| Compound | Symmetry | System | Functional | Result |
|---|---|---|---|---|
| trigonal copper zinc sulfide (CuZnS₂) | P3m1, trigonal | copper-site silver, +2% (0001) epitaxial strain, dopant fraction 1/9 | DFT-PBEsol | unit-cell edge length a 3.741 Å; unit cell dimension c 6.136 Å; average nearest-neighbor distance at the 4-coordinate dopant site 2.454 Å; lattice volume change on a per-atom basis 0.780 % |
| trigonal intermetallic Zr₁₀AlGaSn₆ | P3̄1m, trigonal | zirconium-site hafnium (site 2 of 3), with 5% hafnium | DFT-r2SCAN | unit-cell edge length a 8.702 Å; unit cell dimension c 5.885 Å; average nearest-neighbor distance at the 8-coordinate dopant site 3.030 Å; lattice volume change on a per-atom basis -0.220 % |